Simulation summary

* TiNbGe2 (space group P2/m), same cell size and shape as HfTiGe2: optB88-vdW density of states within about 0.2 eV of the Fermi energy 0.597 states/eV per atom, average band velocity magnitude at E_F 4.125 10⁵ m/s
* GaTi4GeN2 (space group P-6m2): HISS density of states within about 0.2 eV of the Fermi energy 0.355 states/eV per atom